ordered NbAs0.25P0.75 (No. 8), neutral antisite As on the P sublattice (site 5 of 6), 32-site supercell, all Δμ = 0 relative to the elemental phases by DFT (r2SCAN) -> defect formation energy 0.66 eV
Cd2MgSe3 (No. 12), Tl replacing Cd (site 1 of 3), 1/12 substitution by optB86b-vdW -> calculated occupied-unoccupied gap 0.000 eV
BaSi4O9 (No. 188) by mBJ -> 50th-percentile optical transition energy 15.69 eV
(101) AuIrTi4 surface (No. 123), 11.6 Å thick film by hybrid DFT (HSE06) -> DOS near E_F (about ±0.2 eV) 0.411 states/eV per atom
RbBrF6 (rubidium hexafluoridobromate(V)) (No. 166) by hybrid DFT (HSE06) -> harmonic mean of the directional hole effective masses 4.804 m0
ScAu8Ga2 (P-1) by v2-sregTM -> calculated energy band gap 0.00 eV
(100) CuAg4 surface (No. 63), 5.9 Å thick film by DFT (LDA) -> DOS near E_F (about ±0.2 eV) 0.314 states/eV per atom
V4Co5Sb5 (I-4), neutral Co vacancy (7-fold site), 28-atom cell by DFT (PBEsol) (remark: doubtful) -> calculated largest spacing between adjacent energy levels near the Fermi level 0.403 eV
In3ScS6 (No. 146) by hybrid DFT (HSE06) -> calculated largest spacing between adjacent energy levels near the Fermi level 2.342 eV, calculated occupied-unoccupied gap 2.342 eV
Mg2ZrTi (P4mm), (110) surface, 6.3 Å film by DFT (r2SCAN) -> E_vac − E_F 3.44 eV
SiAsS, neutral Si vacancy in a sheet, 36-atom cell, from the pure elements by SG4 -> defect formation energy 3.64 eV
MAX-phase GaTi2C, W replacing Ga, 1/8 substitution by hybrid DFT (HSE06) -> DOS near E_F (about ±0.4 eV) 0.391 states/eV per atom
Pt7Co2 (No. 69) by DFT (r2SCAN) -> ΔE_f -0.13 eV atom⁻¹
La6As2SeS3 (C2/m), neutral S-on-As antisite, 36-atom cell by DFT (r2SCAN) -> DOS near E_F (about ±0.4 eV) 0.479 states/eV per atom
(11-20) AlGa3PAs3 surface (No. 156), 9.9 Å thick film by DFT (PBEsol) -> calculated energy band gap 1.29 eV
lanthanum zirconium oxide pyrochlore, Mn replacing Zr, 1/8 substitution by DFT (LDA) -> calculated largest spacing between adjacent energy levels near the Fermi level 1.961 eV, calculated occupied-unoccupied gap 1.961 eV